Simulation summary

At the r2SCAN+rVV10 level, antipolar o-ZrO₂ (Pbca) with 6.25% of cation sites occupied by Si and 6.25% by Sn (stress-free, one quasi-random Zr28Si2Sn2O64 cell) (remark: not checked against measurements; the monoclinic phase is strongly distorted; a more distorted form of the stress-free monoclinic phase is lower) shows a total energy relative to monoclinic of 46.5 meV per formula unit.